Mn2C (Pnnm), uniaxially strained by -0.8% along [010]
functional: DFT-PBEsol
near-Fermi-level density of states (DOS, window half-width ≈ 0.2 eV): 1.209 states/eV per atom
degree of spin polarisation around EF: 39.09 %
highest spin magnetic moment among all atomic sites: 1.483 Bohr magnetons
magneto-crystalline anisotropy energy per atom (positive values indicate an easy axis): -0.101 meV atom⁻¹
uniaxial magnetocrystalline anisotropy constant Ku (positive for easy axis): -1.738 MJ/m³
M_orb for the most magnetic atomic species: 0.007 Bohr magnetons

SeO2Br2 (P4/mmm)
functional: DFT-r2SCAN
near-Fermi-level density of states (DOS, window half-width ≈ 0.2 eV): 0.627 states/eV per atom

Hf3Zr3PdSb2 (P-62m)
functional: vdW-DF-C09
near-Fermi-level density of states (DOS, window half-width ≈ 0.2 eV): 0.667 states/eV per atom

HfV5Cr2 (I4/mmm)
functional: DFT-HSE06
near-Fermi-level density of states (DOS, window half-width ≈ 0.2 eV): 1.142 states/eV per atom
elastic stiffness coefficient c11: 277.6 GPa
elastic stiffness coefficient c12: 153.0 GPa
elastic stiffness coefficient c13: 153.9 GPa
elastic stiffness coefficient c33: 282.0 GPa
elastic stiffness coefficient c44: -30.58 GPa

Ga2AlN2P (P3m1), at p = 15 GPa
functional: M06-SX
near-Fermi-level density of states (DOS, window half-width ≈ 0.2 eV): 0.048 states/eV per atom

TiZn2Al5 (C2/m), biaxially strained by -1% in the (010) plane
functional: HSEsol
near-Fermi-level density of states (DOS, window half-width ≈ 0.2 eV): 0.240 states/eV per atom
elastic strain energy: 1.885 meV atom⁻¹
⟨σ∥⟩ (tension positive): -1.974 GPa

Mo3Se4 (R-3m)
functional: DFT-HSE06
remark: not the ground state
near-Fermi-level density of states (DOS, window half-width ≈ 0.2 eV): 0.202 states/eV per atom
degree of spin polarisation around EF: -88.83 %
highest spin magnetic moment among all atomic sites: 2.347 Bohr magnetons

LaAlO (P4/nmm), biaxially strained by -1% in the (001) plane
functional: DFT-PBEsol
near-Fermi-level density of states (DOS, window half-width ≈ 0.2 eV): 0.556 states/eV per atom
elastic strain energy: 1.687 meV atom⁻¹
⟨σ∥⟩ (tension positive): -1.140 GPa

TaTi3C2Si2 (Pmm2)
functional: rSCAN
near-Fermi-level density of states (DOS, window half-width ≈ 0.2 eV): 0.512 states/eV per atom

Zr6ZnBi2 (P-62m)
functional: AM05
near-Fermi-level density of states (DOS, window half-width ≈ 0.2 eV): 0.578 states/eV per atom

Ca2TaO4 (I4/mmm)
functional: DFT-HSE06
near-Fermi-level density of states (DOS, window half-width ≈ 0.2 eV): 0.252 states/eV per atom

Ta5VCr2 (I4/mmm), +1.5% biaxial strain in the (110) plane
functional: DFT-HSE06
near-Fermi-level density of states (DOS, window half-width ≈ 0.2 eV): 0.865 states/eV per atom
elastic strain energy: 6.078 meV atom⁻¹
⟨σ∥⟩ (tension positive): 4.516 GPa